Q: What does DFT (PBEsol) give for Mg2ScNbO6 [Fm-3m]?
A: The energy of formation is -2.48 eV/atom.

Q: What does DFT (LDA) give for Au₃Sn₄ [#12] (remark: doubtful: it includes the strain energy of another functional's geometry)?
A: The energy of formation is -0.20 eV/atom.

Q: What does hybrid DFT (HSE06) give for Nb₃Mo₂Co [#123]?
A: The energy of formation is 0.02 eV/atom.

Task: estimate the r2SCAN-L result for Sc₃Sb₂ [#166].
Answer: energy of formation -0.71 eV/atom

Q: What does rVV10 give for HfVSe₄ [#10]?
A: The energy of formation is -0.91 eV/atom.

Q: What does DFT (LDA) give for AgInSb [#69] (remark: doubtful: it includes the strain energy of another functional's geometry)?
A: The energy of formation is 0.05 eV/atom.

Q: What does SevenNet-l3i5 (machine-learned potential) give for TaRuCoZn [#216]?
A: The energy of formation is -0.31 eV/atom.

Q: What does hybrid DFT (HSE06) give for Ca5Pd [P-62m]?
A: The energy of formation is -0.03 eV/atom.

Q: What does DFT (PBEsol) give for GdAlO3 [R-3c]?
A: The energy of formation is -3.37 eV/atom.
In the lab, GdAlO3 (perovskite, Pnma) shows a formation enthalpy of -3.7001 eV/atom (298 K).

Task: estimate the r2SCAN+SOC result for Pt₄Cu [#139].
Answer: energy of formation -0.06 eV/atom

Task: estimate the MS0 result for BaCu2Al [P63/mmc].
Answer: energy of formation -0.23 eV/atom

Q: What does hybrid DFT (HSE06) give for Mo₄AlC₂As [#187] (remark: doubtful: it includes the strain energy of another functional's geometry)?
A: The energy of formation is -0.11 eV/atom.

Q: What does PET-MAD-S 1.6 (machine-learned potential) give for KLi₅F₆ [#12]?
A: The energy of formation is -3.04 eV/atom.

Q: What does DFT (r2SCAN) give for TiNbRu₂ [#63]?
A: The energy of formation is -0.54 eV/atom.

Q: What does AM05 give for MnFe₅P [#123] (remark: doubtful: it includes the strain energy of another functional's geometry)?
A: The energy of formation is -0.18 eV/atom.

Q: What does DFT (LDA) give for BGaAl₃As₅ [#44]?
A: The energy of formation is -0.24 eV/atom.